At the r2SCAN level, 1T-ZrTe2 shows a DOS near EF (about ±0.2 eV) of 0.218 states/eV per atom and a Fermi velocity averaged over the Fermi surface of 3.939 10⁵ m/s.